Computed values

Within SevenNet-l3i5 (machine-learned potential), rhombohedral Cu3AgO2 (R-3m, No. 166) (remark: doubtful: it relaxed to a cell whose proportions differ from the given one's by over 8%) is found to have a V/N of 14.5 Å^3/atom.